r2SCAN meta-GGA predicts that eta-CCo2Mo4 has a crystal density of 9.60 g/cc, a ΔE vs. competing phases of 47 meV atom⁻¹, an atomisation energy per atom of 5.67 eV per atom and a N(E_F) of 0.52 per eV per atom.
r2SCAN meta-GGA predicts that K3AlO3 [C2/m] has a G of 17 GPa and an elastic modulus (E) of 46 GPa.
r2SCAN meta-GGA predicts that AgMg4Rh3(11-20) [R-3m, #166] has a surface energy σ of 1.51 J/m2.
r2SCAN+DMFT at 600 K with a fixed double counting, paramagnetic predicts that Co3FeGe [Cmcm, #63] has a DMFT-calculated electronic gap of the paramagnet of 0.0 eV, a highest DMFT-calculated instantaneous local moment along the quantization axis of 2.73 Bohr magnetons and a largest long-lived local moment of the paramagnet along a single axis from dynamical mean-field theory of 2.50 Bohr magnetons.
r2SCAN meta-GGA predicts that Fe3Ge2Zr [P6_3/mmc, #194] has an atomic volume of 14.6 Å³ per atom.
r2SCAN meta-GGA gives CPbY3(310) [Pm-3m, #221] a surface energy σ of 1.28 J/m2.
r2SCAN+U+rVV10 predicts that CrF5 [Pbcm, #57] has a maximum local magnetic moment of 0.84 Bohr magnetons, a J_s of 0.00 T and a magnetic energy difference ΔE = E_other − E_FM (lowest-energy other order) of -3 meV per magnetic atom.
HSE06 hybrid DFT predicts that BaGeN2 [Cmce] has a calculated electronic band gap of 3.41 eV.
r2SCAN meta-GGA predicts that H6SrV2 [P6/mmm, #191] has a bulk modulus B of 53 GPa.
r2SCAN+rVV10 gives CdSSe4Zn4 [Imm2, #44] a crystal density of 5.24 g/cc, a ΔE vs. competing phases of 13 meV atom⁻¹ and an atomisation energy per atom of 3.02 eV per atom.
r2SCAN meta-GGA gives antiperovskite NNd3Sn a formation energy from the elements of -1.10 eV per atom.
r2SCAN meta-GGA gives Al2O3 [Cmc2_1, #36] a crystal density of 2.58 g/cc, a ΔE vs. competing phases of 98 meV atom⁻¹ and an atomisation energy per atom of 6.35 eV per atom. In experiments on Al2O3 (phase not stated), the density is 4 g/cm³ (fiber). In experiments on Al2O3 (rhombohedral, R-3c), the cohesive energy is 6.38 eV per atom (atomization enthalpy at 298 K, thermochemical cycle).
r2SCAN meta-GGA gives BaCoF4 [Cmc2_1, #36] a magnetization M of 0.00 Bohr magnetons per atom.
r2SCAN meta-GGA gives AgGaTeSe [I212121] a calculated electronic band gap of 0.79 eV.
AFQMC on cohesion (with the RPA's size correction) predicts that alpha-BLi3N2 has an AFQMC cohesive energy of 4.38 eV per atom and a fraction of the cohesive energy due to electron correlation of 35 %.
r2SCAN+rVV10 gives Ge3SSe2 [C2/m, #12] an atomic volume of 21.0 Å³ per atom.